First-principles data

A (101) slab of Li5Al10Nb3V2N20 (space group #4) was studied in DFT-r2SCAN, where its ionization potential (IP) equals 4.3 eV.

Within DFT-r2SCAN, a (11-20) slab of InSnTaO6 (space group #149) is found to have an ionization potential (IP) of 7.8 eV.